With r²SCAN+rVV10, we obtain for O/Rh(100) with 3.5 O atoms nm⁻² adsorbed on the originally clean surface (A = 1.15 nm² per surface cell) (remark: from a provisional projection; its electronic state is in doubt) an O-Rh ICOHP (avg.), added O attached to 4 Rh of -2.25 eV and an ICOBI bond index of the O–Rh bonds, averaged over added O with Rh coordination number 4 of 0.32.